At the r²SCAN level, hexagonal lanthanum oxide ((0001) plane strained biaxially by -3%) shows a ΔE vs. the undeformed cell of 23.28 meV atom⁻¹ and a ⟨σ$_{∥}$⟩ (tension positive) of -7.831 GPa.

At the MACE-MPA-0 (machine-learned potential) level, ordered Sn$_{0.625}$Si$_{0.375}$ (No. 156) ((0001) plane strained biaxially by -0.75%) shows a ΔE vs. the undeformed cell of 0.923 meV atom⁻¹ and a ⟨σ$_{∥}$⟩ (tension positive) of -0.671 GPa.

At the GGA-PBE level, BST50 (No. 99) ((001) plane strained biaxially by +0.8%) shows a ΔE vs. the undeformed cell of 1.318 meV atom⁻¹ and a ⟨σ$_{∥}$⟩ (tension positive) of 2.113 GPa.

At the PET-MAD-S 1.6 (machine-learned potential) level, ordered Ge$_{0.375}$Si$_{0.625}$ (No. 156) (-1.5% biaxial strain in (0001), no Poisson relaxation) shows a ΔE vs. the undeformed cell of 6.476 meV atom⁻¹ and a ⟨σ$_{∥}$⟩ (tension positive) of -3.385 GPa.

At the SevenNet-0+D3(BJ) (machine-learned potential) level, Ba$_{2}$ZrTiO$_{6}$ (No. 25) (-3% biaxial strain in (001), no Poisson relaxation) shows a ΔE vs. the undeformed cell of 32.94 meV atom⁻¹ and a ⟨σ$_{∥}$⟩ (tension positive) of -13.37 GPa.

According to GGA-PBE, sodium oxide (No. 225) ((110) plane strained biaxially by +1.6%) has a ΔE vs. the undeformed cell of 2.316 meV atom⁻¹ and a ⟨σ$_{∥}$⟩ (tension positive) of 1.460 GPa.

At the GGA-PBEsol level, Ag$_{3}$AuCu$_{2}$Sn$_{2}$ (No. 38) (-2.25% biaxial strain in (001), no Poisson relaxation) (remark: doubtful) shows a ΔE vs. the undeformed cell of 13.71 meV atom⁻¹.

According to PET-OMat-S (machine-learned potential), ThRu$_{3}$Si$_{2}$ (No. 191) ((11$\bar{2}$0) plane strained biaxially by +3%) has a ΔE vs. the undeformed cell of 30.21 meV atom⁻¹ and a ⟨σ$_{∥}$⟩ (tension positive) of 8.919 GPa.